ScPd2Zn (No. 139)
functional: r2SCAN
electronic DOS at the Fermi energy: 0.37 per eV per atom

Sc4Ag2In5 (No. 10)
functional: r2SCAN
principal component of the electric field gradient at the silver site: 11.3 ×10²¹ V/m²
quadrupole asymmetry parameter for silver: 0.52

Hf6MoPd (No. 139)
functional: r2SCAN
C_abs/V of a small sphere in water (400–700 nm): 14 μm²/μm³
C_abs/V of a small sphere in water (700–1350 nm): 5.4 μm²/μm³

C13H9F4I2NOS (No. 4)
functional: r2SCAN+rVV10
ΔE_f: -0.28 eV/atom

ErCo(CN)6 (No. 194)
functional: r2SCAN
energy separation between the two highest valence bands: 0.00 eV

Ca4Pd3Ag (P4/mmm)
functional: r2SCAN
occupation n_4d per Pd atom: 9.7
mean energy of the filled palladium 4d states measured from the Fermi level: -2.71 eV
occupation n_4d per Ag atom: 9.9
mean energy of the filled silver 4d states measured from the Fermi level: -5.21 eV

Gd2VZnAs2O2 (No. 115)
functional: r2SCAN
C_abs/V of a small sphere in water (400–700 nm): 5.1 μm²/μm³
C_abs/V of a small sphere in water (700–1350 nm): 7.4 μm²/μm³

K2PuHfO6 (No. 225)
functional: r2SCAN+U
atomic volume: 14.3 Å³/atom

Na5PbO5 (C2/m)
functional: r2SCAN
atomic volume: 13.9 Å³/atom

V6Mo5Pt (No. 71)
functional: r2SCAN
bulk modulus K: 243 GPa

Sc3PTe2 (No. 12)
functional: r2SCAN
occupation n_5p per Te atom: 4.7
mean energy of the filled tellurium 5p states measured from the Fermi level: -4.03 eV

ZnZr4N2S (No. 187)
functional: HSE06
theoretical energy gap: 0.00 eV

Na4Cd3Se5 (No. 62)
functional: r2SCAN+rVV10 shifted to the HSE06 gap
theoretical energy difference ΔE (absorption onset minus band gap): 0.04 eV
direct absorption edge (α = 10 μm⁻¹): 3.26 eV
α_direct at λ = 589 nm: 1.4 per μm
ideal PCE at 0.5 μm absorber thickness (direct transitions only): 20.5 %

LiMnIrH6 (F-43m)
functional: HSE06
theoretical energy gap: 3.74 eV

Rh5Pt2 (No. 139)
functional: r2SCAN
nearest-neighbour Rh–Rh distance: 2.66 Å
nearest-neighbour Pt–Pt distance: 2.71 Å

HfRhAl5 (P4/mmm)
functional: r2SCAN
electronic DOS at the Fermi energy: 0.29 per eV per atom